{"compound": "H/GaN(0001)", "system": "neutral Ge atom on Ga's site, 0.75 ML H coverage, 1.05 nm² surface cell", "method": "HSE06-D3(BJ)//r²SCAN+rVV10", "remark": "r2SCAN+rVV10 missed its lab check; the polar slab has an unscreened field; the reference has a trapped carrier, so it depends on that one's depth", "segregation energy from the fifth atomic layer to the top atomic layer (a covered site) (negative if favourable) [eV]": -1.01, "segregation energy from the fifth atomic layer to the top atomic layer (a threefold site) (negative if favourable) [eV]": -1.09, "segregation energy from the fifth atomic layer to the third atomic layer (negative if favourable) [eV]": -0.49}
{"compound": "low-density amorphous SiO2", "system": "one Cl2 molecule", "method": "transition-state theory on r²SCAN+rVV10", "remark": "not checked against measurements; the glass is a bond-switching model; may hold only below about 10^3 Pa; uncertain by an order of magnitude or more; a real film may be far more permeable", "log10 of the permeability in mol/(m s Pa) (dilute gas, 25 °C, median over 5 cells)": -14.5}
{"compound": "hydroxylated wurtzite ZnO(0001) surface with 5.6 OH per nm² in bridge sites", "system": "surface O atom (bonded to H and Zn, and to Zn of the adsorbate; accepting an H bond from O; 0.6 Å above the adsorbate-free surface's top heavy atom) beside the adsorbed product of the step O-ZnEt* + O3 → O-Zn(CH2CH2-OOOH)* (earlier: ZnEt2 binds at O-H and loses Et as C2H6), surface concentration Γ = 0.92 nm⁻²", "method": "r²SCAN on r²SCAN+rVV10 geometries", "remark": "the slab has an unscreened polarization field; the product may have lower forms", "Bader charge of O (ground state) [e]": -1.27, "Bader charge of O (with the core hole, counting its charge) [e]": -0.81}
{"compound": "monoclinic hafnium(IV) oxide", "system": "Hf vacancy defect, charge +1, spin 1/2, about C1 symmetry, nucleus: O with 3 Hf at 2.04 to 2.10 Å, 2.82 Å from the atom with the most spin", "method": "HSE06", "remark": "a lower, rearranged state exists; the state is in doubt; the sign means little, as η is near 1", "quadrupole coupling eQVzz/h of ¹⁷O [MHz]": 0.94, "field-gradient asymmetry η": 0.92}
{"compound": "bare amorphous Al2O3 surface", "system": "methoxo(methyl)bis(methylcyclopentadienyl)hafnium adsorbed, 1.11 nm² of surface per supercell", "method": "ωB97M-V//r²SCAN+rVV10", "remark": "not checked against measurements; one patch of a glass that a learned potential made; the adsorbed molecule has a nearly broken bond", "molecular adsorption energy (negative if bound) [eV]": -3.00}
{"compound": "the aqueous cleavage of the Si-O bond of Si(OH)3-OAl(OH)3⁻ (a cluster model of a silicate of Al) by water (helped by H3PO4)", "system": "3 further explicit waters, etchant at 1 mol/L, associative path", "method": "ωB97M-V/SMD//B3LYP-D4", "remark": "this method missed its lab check; the metal has fewer neighbors than in many solids, so may react far more easily than its film; the metal may hold too few waters; forms with a further bridge, which can be much lower, were left out", "Gibbs energy barrier at 25 °C (largest rise from the reactants or any minimum reached first) [kJ/mol]": 72.6, "log10 of the Eyring rate per bond in s⁻¹ (25 °C, 1 mol/L of etchant)": 0.1}
{"compound": "C (carbon)", "space_group": "No. 194", "system": "graphite-type, tensile axis ∥ [0001], all other σij = 0", "method": "r²SCAN+rVV10", "strain energy (at 1% tensile strain) [meV/atom]": 0.1, "strain energy (at 2.5% tensile strain) [meV/atom]": 0.6, "strain energy (at 5% tensile strain) [meV/atom]": 2.3, "strain energy (at 7.5% tensile strain) [meV/atom]": 4.6, "strain energy (at 10% tensile strain) [meV/atom]": 7.4, "strain energy (at 12.5% tensile strain) [meV/atom]": 10.4}
{"compound": "4H-SiC(0001), with one OH on each top Si atom", "system": "reaction O-H* + SiMe3(NMe2) → O-SiMe3* + HNMe2 (first ligand exchange), slab model with a 0.98 nm² lateral cell", "method": "HSE06-D3(BJ)//r²SCAN+rVV10", "remark": "not checked against measurements; on the hexagonally stacked one of this polytype's two terraces", "adsorption energy before reaction (negative if bound) [eV]": -0.62, "reaction energy (from the separated reactants to the separated products) [eV]": -0.48, "reaction energy (from the separated reactants to the adsorbed products, before desorption) [eV]": -1.09, "desorption energy of the gaseous product [eV]": 0.61}
{"compound": "the fifth transition state in the aqueous cleavage of the Si-N bond of Si(OSiH3)2(NH2)-NHSiH3 (a cluster model of silicon oxynitride) by F⁻", "system": "3 further explicit waters, etchant at 1 mol/L, associative path; at this point: H transfer", "method": "ωB97M-V/SMD//B3LYP-D4", "Si-N Wiberg bond order (bond to the leaving group)": 0.39, "intrinsic atomic orbital charge on the central Si [e]": 1.80, "intrinsic atomic orbital charge on the leaving N [e]": -0.93}
{"compound": "one Ni atom on a free-standing octahedral (1T) TiS2 monolayer missing one S atom from the upper face and a nearest S atom from the lower face", "method": "rev-vdW-DF2 on r²SCAN+rVV10 geometries", "remark": "not checked against measurements; the empty opening is metastable; a trap on the path costs more to leave", "barrier to pass through the sheet from where it lands [eV]": 1.07}
{"compound": "ZrCl4 adsorbed on H-terminated Si(100)-(2×1) with one H per dimer atom", "system": "molecularly adsorbed at 0.85 per nm²", "method": "RPA+rSE@PBEsol//r²SCAN+rVV10", "remark": "not checked against measurements", "adsorption energy (negative if bound) [eV]": -0.56}
{"compound": "reaction AlH3(N(CH3)3)* → AlH3* + N(CH3)3* on Al/Ni-terminated NiAl(110) precovered with 12.8 Al per nm²", "system": "slab area 0.94 × 10⁻¹⁴ cm² per cell", "method": "optB88-vdW//rev-vdW-DF2", "remark": "the same calculation in rev-vdW-DF2 missed its lab check on clean surfaces' barriers; only an estimate, as no saddle converged; the clean surface's value is doubtful", "energy of the transition state less that on the clean surface, both relative to the gas [eV]": 0.49}
{"compound": "wurtzite AlN", "space_group": "P63mc", "system": "C on N's site next to a vacancy of N, charge -1, spin 1/2, about Cs symmetry, nucleus: Al with 3 N at 1.90 to 1.95 Å, with the most spin, mean of 2 alike", "method": "HSE06", "remark": "the isotropic part lacks core polarization", "isotropic ²⁷Al hyperfine coupling a [MHz]": 164, "axial ²⁷Al hyperfine coupling b (A∥ = a + 2b) [MHz]": 15.4}
{"compound": "hafnon (hafnium(IV) silicate)", "system": "pair made of a F substitutional on O and a B substitutional on Si, defect charge 0, Cs point symmetry", "method": "HSE06 at r²SCAN's lattice", "mean distance from B to 3 O neighbours (for the defect's B) [Å]": 1.392, "bond length F-Hf (the shortest at the defect) [Å]": 2.078}
{"compound": "bare monoclinic ZrO2(-111)", "system": "Cl atom (bonded to 2 Zr of the surface; one of 2 alike) of the adsorbed product of the step HfCl3* → HfCl2* + Cl* (earlier: HfCl4 dissociates at its bond to Cl), coverage 0.75 per nm²", "method": "r²SCAN ΔSCF on r²SCAN+rVV10 geometries", "remark": "its lab check passed, but had no case like this; the product may have lower forms", "core-level Cl 2p3/2 binding energy (from the vacuum level of the adsorbate-free surface, calibrated to one measured line) [eV]": 203.17}
{"compound": "bare Ge(100), with buckled dimers (p(2×2))", "system": "etch step CH3F(g) → CH3 (on 1 Ge) + F (on 1 Ge) (CH3F breaking its C-F bond), 1.28 nm² cell", "method": "rev-vdW-DF2//r²SCAN+rVV10", "remark": "not checked against measurements", "adsorption energy before reaction (negative if bound) [eV]": -0.31, "reaction energy (from the separated reactants to the product) [eV]": -1.92}